| crystal | space group | system | functional | remark | result |
|---|---|---|---|---|---|
| Sc7CoBr12 | R-3, No. 148 | hafnium-for-scandium substitution (Hf_Sc) (next to 5 Br and 1 Co), x_Hf = 7.14% | vdW-DF2 | - | net spin magnetization integrated over the cell 1.006 Bohr magnetons; max. atomic spin moment ms 0.413 Bohr magnetons |
| FrK2NbO4 | I-42m, No. 121 | (100) face, 9.7-Å-thick slab | r²SCAN | - | calculated band gap Eg 3.49 eV |
| Hf2ZnN | R-3m, No. 166 | (11-20) face, 6.4-Å-thick slab | GGA-PBEsol | - | density of states N(E) averaged over approximately EF ± 0.2 eV 0.679 states/eV per atom |
| In3Al2P5 | C2 | (100) surface, 9.0 Å film | HSE | - | surface energy per unit area 1.53 J/m2 |
| In4GaAlP6 | P3m1, No. 156 | selenium-for-phosphorus substitution (Se_P) (site 4 of 6), 1 of 18 replaced | DFT-LDA | doubtful | calculated largest gap near EF 0.283 eV |
| Sn2Si4C3Ge3 | P1, No. 1 | neutral silicon-on-tin antisite defect (Si_Sn) (next to 1 C), 24-atom cell, chemical potentials of the pure elements | MS0 | doubtful: it includes the strain energy of another functional's geometry | ΔEf -0.87 eV |
| MnBi2Te4 | P-1, No. 2 | - | PBEsol+DMFT | not the ground state | max. long-lived d moment (PM state) 4.712 Bohr magnetons; max. instantaneous d moment 4.744 Bohr magnetons |
| Ag2ZnI4 | Pmn21, No. 31 | cadmium-for-zinc substitution (Cd_Zn), 1 of 4 replaced | DFT-LDA | doubtful: it includes the strain energy of another functional's geometry | ΔE_sub 0.13 eV |
| Cu2CdSnS3Se | Cm, No. 8 | neutral sulfur vacancy (V_S) (site 1 of 2), 32-atom cell, chemical potentials of the pure elements | PBEsol+D3 | doubtful: it includes the strain energy of another functional's geometry | ΔEf 2.26 eV |
| Ta3NbSi3 | Cmcm | - | SevenNet-l3i5 (machine-learned potential) | - | transverse acoustic velocity vT in polycrystalline form 1.961 km s⁻¹; ΘD (elastic) 262.2 K |
| chalcopyrite CdGeP2 | I-42d, No. 122 | niobium-for-germanium substitution (Nb_Ge), 1 of 8 replaced | PET-OMat-S (machine-learned potential) | - | ΔE_sub 0.19 eV |
| La2MnZnN | P4/mmm, No. 123 | - | HSE | - | density of states N(E) averaged over approximately EF ± 0.4 eV 0.458 states/eV per atom; max. atomic spin moment ms 3.463 Bohr magnetons |
| Mg2Co4AsP3 | Amm2 | - | r²SCAN | - | isotropic aggregate VP 6.458 km s⁻¹; transverse acoustic velocity vT in polycrystalline form 3.350 km s⁻¹; ΘD (elastic) 473.9 K |
| Ca2Pt4Zn3Ga | P-4m2, No. 115 | neutral zinc vacancy (V_Zn) (4-fold site), 30-atom cell, chemical potentials of the pure elements | N12 | doubtful: it includes the strain energy of another functional's geometry | ΔEf 1.33 eV |
| FrRhF6 | R-3, No. 148 | sulfur-for-fluorine substitution (S_F), 1 of 18 replaced | r²SCAN | - | ΔE_sub 2.94 eV |
| alpha-Li2O | - | hydrogen-for-oxygen substitution (H_O), 1 of 16 replaced | r2SCAN+D3(BJ) | - | ΔE_sub 8.23 eV |
| Pt5NiGeSi2 | C2, No. 5 | - | r2SCAN+SOC | - | density of states N(E) averaged over approximately EF ± 0.4 eV 0.322 states/eV per atom |
| pyrochlore La2Sn2O7 | - | barium-for-lanthanum substitution (Ba_La), 1 of 8 replaced | r2SCAN+D3(BJ)-ATM | doubtful: the moment doesn't fit the electron count, so bands are partly filled on this k-mesh | net spin magnetization integrated over the cell 0.738 Bohr magnetons; max. atomic spin moment ms 0.066 Bohr magnetons |
| Ru6Al5P | C2/m, No. 12 | zinc-for-aluminum substitution (Zn_Al) (site 2 of 3), 1 of 10 replaced | MS-PBEl | - | density of states N(E) averaged over approximately EF ± 0.4 eV 0.621 states/eV per atom |
| Co2Si3 | P-3m1, No. 164 | (0001) face, 18.5-Å-thick slab | HLE17 | - | net spin moment 0.08 μ_B/atom |
| YNi4Ga2Al | R-3m, No. 166 | (10-10) face, 4.6-Å-thick slab | HISS | doubtful: it includes the strain energy of another functional's geometry | surface energy per unit area 1.70 J/m2 |
| ZrSnTe4 | Cmc21, No. 36 | freestanding sheet, thickness of 2 layers | DFT-LDA | - | VBM depth below vacuum 4.62 eV |
| Ba4Co4Si3Ge | I4mm, No. 107 | - | GGA-PBEsol | - | density of states N(E) averaged over approximately EF ± 0.4 eV 0.750 states/eV per atom; mixing enthalpy with respect to P4/nmm BaCoSi and P4/nmm BaCoGe 0.349 meV/atom |
| Cu2ZrTe3 | C2/m, No. 12 | - | r²SCAN | doubtful: the average over energy may be far from the value at the Fermi level itself, and can even change the other way | density of states N(E) averaged over approximately EF ± 0.4 eV 0.084 states/eV per atom |
| Ba2UCoO6 | Fm-3m, No. 225 | - | MACE-MPA-0 (machine-learned potential) | - | V/N 15.2 Å³/atom |
| AgAuSn | F-43m, No. 216 | (110) face, 9.0-Å-thick slab | r2SCAN+SOC | - | work function Φ 4.53 eV |
| A15 Nb3Sn | Pm-3n, No. 223 | silver-for-niobium substitution (Ag_Nb), 1 of 24 replaced | r²SCAN | - | cell length a 5.302 angstrom; average bond length at the dopant site (14 nearest neighbors) 3.120 angstrom; ΔV/V (per-atom volumes) -0.103 % |
| TiMo2 | - | slab cut parallel to the (110) plane, approximately 11 Å thick, with Ta on the outermost Ti sites | SOGGA | doubtful | density of states N(E) averaged over approximately EF ± 0.2 eV 0.745 states/eV per atom |
| MgNbOsGa | F-43m, No. 216 | scandium-for-magnesium substitution (Sc_Mg), 1 of 8 replaced | optB88-vdW | doubtful | net spin magnetization integrated over the cell 0.397 Bohr magnetons; max. atomic spin moment ms 0.103 Bohr magnetons |
| ordered Hf0.25Ti0.75Se2 | P1, No. 1 | - | GGA-PBEsol | - | ΔHf -1.00 eV atom⁻¹ |
| Pd2Ag2Al | I4/mmm, No. 139 | (110) face, 4.1-Å-thick slab | PET-OMAD-S (machine-learned potential) | - | surface energy per unit area 1.38 J/m2 |
| In3AlP2SbAs | Cm | - | DFT-LDA | doubtful: it includes the strain energy of another functional's geometry | mixing enthalpy with respect to Cmm2 In3AlP2As2 and Cmm2 In3AlP2Sb2 8.382 meV/atom |